Calculated properties

Task: estimate the DFT-r2SCAN result for W on Ga's site near the interface of amorphous Al2O3 on β-Ga2O3(-201) (2.3 Å on the β-Ga2O3 side of interface 1) (remark: one site in one model; one charge is only metastable).
Answer: transition level above valence band of β-Ga2O3 (+1/0) 3.28 eV

Q: What does DFT-r2SCAN give for W on Ga's site near the interface of amorphous SiO2 on β-Ga2O3(-201) (2.6 Å on the β-Ga2O3 side of interface 1) (remark: one site in one model; one charge is only metastable)?
A: The transition level above valence band of β-Ga2O3 (+1/0) is 3.17 eV.